Formula; Case; Functional; Remark; Result
the gas-phase insertion VOCl3 + SiCl2 → VO(SiCl3)Cl2; -; transition-state theory with Eckart tunneling on CCSD(T)//ωB97X-D3(BJ); "the same calculation in ωB97M-V missed its lab check on rates; part of the path wasn't followed, so the barrier may be higher; overstated, as the saddle lies below the reactants; may be far slower at low pressure; its basis overbinds saddles with such heavy atoms, so the barrier is probably too low"; "log10 k_HPL at 100 °C (k in cm³/molecule/s) -15.3; log10 k_HPL at 200 °C (k in cm³/molecule/s) -15.2; log10 k_HPL at 300 °C (k in cm³/molecule/s) -15.1; log10 k_HPL at 400 °C (k in cm³/molecule/s) -15.0"
the gas-phase insertion SiCl(CH3)3 + GeH2 → CH3Si(CH3)2GeH2Cl; -; transition-state theory with Eckart tunneling on CCSD(T)//ωB97X-D3(BJ); "the same calculation in ωB97M-V missed its lab check on rates; may be far slower at low pressure; its basis overbinds saddles with such heavy atoms, so the barrier is probably too low"; "log10 k_HPL at 100 °C (k in cm³/molecule/s) -17.5; log10 k_HPL at 200 °C (k in cm³/molecule/s) -16.8; log10 k_HPL at 300 °C (k in cm³/molecule/s) -16.4; log10 k_HPL at 400 °C (k in cm³/molecule/s) -16.0"
gas-phase oxidative addition of H2S to PtCl2(CO) to form PtH(SH)Cl2(CO); -; transition-state theory with Eckart tunneling on PBE0-D3(BJ)//ωB97X-D3(BJ); "the same calculation in ωB97M-V missed its lab check on rates; overstated, as the saddle lies below the reactants; may be far slower at low pressure; the pair may be trapped as a complex"; "log10 k_HPL at 100 °C (k in cm³/molecule/s) -10.6; log10 k_HPL at 200 °C (k in cm³/molecule/s) -11.2; log10 k_HPL at 300 °C (k in cm³/molecule/s) -11.6; log10 k_HPL at 400 °C (k in cm³/molecule/s) -11.8"
gas-phase reaction Ru(tmm)(CO)2 + C6H5OH → RuH(OC6H5)(tmm)(CO)2; "second reactant: a molecular model of a phenolic hydroxyl; surface modeled: an oxidised carbon mask, or a resist; tmm: trimethylenemethane"; transition-state theory with Eckart tunneling on PBE0-D3(BJ)//ωB97X-D3(BJ); "not checked against measurements; in ωB97M-V at 300 °C it's limited by the product's own Gibbs energy, so only an upper bound; a species has a lower, rearranged form; a lower saddle may exist; needs a change of spin, so may be far slower; the path was sought to a higher form of the product, so it may be slower; a species is a high-lying triplet, not what would really form"; "log10(k∞/cm³ molecule⁻¹ s⁻¹) at 100 °C on the singlet surface -32.2; log10(k∞/cm³ molecule⁻¹ s⁻¹) at 200 °C on the singlet surface -28.4; log10(k∞/cm³ molecule⁻¹ s⁻¹) at 300 °C on the singlet surface -25.8; log10(k∞/cm³ molecule⁻¹ s⁻¹) at 400 °C on the singlet surface -24.0"
the gas-phase protolysis NbCp(CO)4 + HCl → NbCl(CO)4 + CpH; -; transition-state theory with Eckart tunneling on PBE0-D3(BJ)//ωB97X-D3(BJ); "the same calculation in ωB97M-V missed its lab check on rates; a lower saddle may exist"; "log10 k_HPL at 100 °C (k in cm³/molecule/s) -33.1; log10 k_HPL at 200 °C (k in cm³/molecule/s) -28.9; log10 k_HPL at 300 °C (k in cm³/molecule/s) -26.2; log10 k_HPL at 400 °C (k in cm³/molecule/s) -24.2"
gas-phase formation of InClF2 and SiF(CH3)3 from InF3 and SiCl(CH3)3 via ligand exchange; -; transition-state theory with Eckart tunneling on PBE0-D3(BJ)//ωB97X-D3(BJ); "not checked against measurements; overstated, as the saddle lies below the reactants"; "log10 k_HPL at 100 °C (k in cm³/molecule/s) -10.0; log10 k_HPL at 200 °C (k in cm³/molecule/s) -10.8; log10 k_HPL at 300 °C (k in cm³/molecule/s) -11.5; log10 k_HPL at 400 °C (k in cm³/molecule/s) -11.9"
gas-phase reaction of Al(CH3CH(CH3)O)(CH3)F with HF to form Al(CH3CH(CH3)O)F2 and CH4; -; transition-state theory with Eckart tunneling on ωB97M-V//ωB97X-D3(BJ); "this method missed its lab check on rates; overstated, as the saddle lies below the reactants"; "log10 k_HPL at 100 °C (k in cm³/molecule/s) -11.5; log10 k_HPL at 200 °C (k in cm³/molecule/s) -11.8; log10 k_HPL at 300 °C (k in cm³/molecule/s) -12.0; log10 k_HPL at 400 °C (k in cm³/molecule/s) -12.1"
the gas-phase silylation SiH2I2 + SiH2Cl2 → SiH2ISiHCl2 + HI; -; transition-state theory with Eckart tunneling on ωB97M-V//ωB97X-D3(BJ); not checked against measurements; "log10 k_HPL at 100 °C (k in cm³/molecule/s) -45.4; log10 k_HPL at 200 °C (k in cm³/molecule/s) -38.9; log10 k_HPL at 300 °C (k in cm³/molecule/s) -34.6; log10 k_HPL at 400 °C (k in cm³/molecule/s) -31.5"